monoclinic barium strontium bismuth oxide BaSrBi$_2$O$_6$ (Cm)
functional: HSE06+BSE
median photon energy hν for optical transitions: 3.140 eV

triclinic InTeO$_3$H (P$\bar{1}$)
functional: HSE06+BSE
median photon energy hν for optical transitions: 6.273 eV

tetragonal MgHgGe$_2$P$_4$ (I$\bar{4}$), uniaxially strained by +1.2% along [001]
functional: LAK
median photon energy hν for optical transitions: 4.430 eV

orthorhombic SiS2 (Ibam), -4.5% biaxial strain in the (010) plane
functional: TASK
median photon energy hν for optical transitions: 9.119 eV